Simulation summary

Calculations on Zr<sub>2</sub>TiS<sub>4</sub>Se<sub>2</sub> (No. 8) with HSE06+D3(BJ) (remark: doubtful) yield a conduction-band effective mass of 0.70 m₀.
Calculations on Cs<sub>3</sub>AgO (No. 194) with DFT (LDA) yield a conduction-band effective mass of 0.58 m₀.
With DFT-PBEsol, we obtain for Sc<sub>5</sub>AgSe<sub>4</sub>S<sub>4</sub> (No. 44) a conduction-band effective mass of 0.57 m₀.
Calculations on Hf2SiGeO8 (I-4m2) with mBJ (remark: doubtful) yield a conduction-band effective mass of 1.79 m₀.
With DFT (LDA), we obtain for HgZn<sub>4</sub>Te<sub>5</sub> (No. 44) a conduction-band effective mass of 0.05 m₀.
Calculations on Mg<sub>4</sub>Zn<sub>3</sub>CdTe<sub>8</sub> (No. 5) with SCAN+rVV10 yield a conduction-band effective mass of 0.15 m₀.
With rVV10, we obtain for a nanosheet of In<sub>2</sub>S<sub>3</sub> (No. 8) (2-layer-thick film) (remark: doubtful) a conduction-band effective mass of 0.41 m₀.
Calculations on Fr2Zn2Te3 (C2/m) with DFT (r2SCAN) yield a conduction-band effective mass of 0.36 m₀.
Calculations on Hf<sub>2</sub>PdNiSi<sub>2</sub> (No. 160) with DFT (LDA) (remark: doubtful) yield a conduction-band effective mass of 0.68 m₀.
Calculations on Zn<sub>5</sub>S<sub>2</sub>SeTe<sub>2</sub> (No. 119) with r2SCAN+rVV10 yield a conduction-band effective mass of 0.15 m₀.
Calculations on Li<sub>2</sub>TlAsI<sub>6</sub> (No. 148) with hybrid DFT (HSE06) yield a conduction-band effective mass of 0.53 m₀.
With DFT (LDA), we obtain for a nanosheet of PbZnTe<sub>2</sub> (No. 156) (2-layer-thick film) a conduction-band effective mass of 0.08 m₀.
With DFT (LDA), we obtain for a nanosheet of In<sub>2</sub>S<sub>2</sub>Se (No. 166) (2-layer-thick film) (remark: doubtful: the cells may differ in a second way, such as a distortion that only some of them made, so their differences needn't come from the stated change) a conduction-band effective mass of 0.29 m₀.
With DFT (r2SCAN), we obtain for MgCu<sub>2</sub>SiTe<sub>4</sub> (No. 31) a conduction-band effective mass of 0.39 m₀.
Calculations on Cs3RbPb4Br12 (Im-3m) with DFT (r2SCAN) yield a conduction-band effective mass of 0.23 m₀.
Calculations on WMo<sub>2</sub>Se<sub>3</sub>Te<sub>3</sub> (No. 8) with vdW-DF-cx (remark: doubtful) yield a conduction-band effective mass of 0.54 m₀.
Calculations on Ga<sub>2</sub>Al<sub>3</sub>As<sub>4</sub>Sb (No. 44) with DFT (r2SCAN) (remark: doubtful) yield a conduction-band effective mass of 0.12 m₀.
With DFT (r2SCAN), we obtain for Cd<sub>2</sub>Ge<sub>2</sub>AsP<sub>3</sub> (No. 5) a conduction-band effective mass of 0.08 m₀.
With r2SCAN+rVV10, we obtain for Rb<sub>2</sub>PdBr<sub>4</sub>Cl<sub>2</sub> (No. 139) a conduction-band effective mass of 0.48 m₀.
Calculations on Na<sub>2</sub>LiBa<sub>3</sub>SbBi<sub>2</sub> (No. 38) with WC yield a conduction-band effective mass of 0.15 m₀.
With DFT-PBEsol, we obtain for Rb<sub>2</sub>GeClI<sub>3</sub> (No. 71) a conduction-band effective mass of 0.12 m₀.
With DFT-PBEsol, we obtain for LuCuO<sub>2</sub> (No. 166) a conduction-band effective mass of 0.65 m₀.
With DFT-PBEsol, we obtain for Sn4MgZnO6 (Pm) a conduction-band effective mass of 0.37 m₀.
Calculations on Cu<sub>2</sub>ZnBr<sub>4</sub> (No. 111) with BLYP+U yield a conduction-band effective mass of 0.28 m₀.